formula	symmetry	case	functional	remark	result
BaAuO2	P6_3/mmc, No. 194	(11-20) surface plane, 4.2 Å film	r²SCAN	doubtful: a missing or small moment may come from starting with too little spin, or none	DOS within ~0.2 eV of EF 1.714 states/eV per atom
Ta4NbTe4	I4/m	-	GGA-PBEsol	-	formation energy -0.21 eV atom⁻¹